Computed values

We ran PBEsol at r²SCAN's lattice on substitutional C on the P site complexed with substitutional C on the P site (C(P)–C(P)) in zincblende InP (charge +2, Cs symmetry) and found that its C-C bond distance at the defect in a 64-site cell with one k-point is 1.269 Å.
When the C self-interstitial complexed with an O interstitial (Cᵢ–Oᵢ) in 4H-SiC (4H polytype, charge -1, Cs symmetry) is calculated with RPBE at r²SCAN's lattice, the length of the defect's C-C bond is 1.411 Å and the O–C bond length at the defect is 1.427 Å.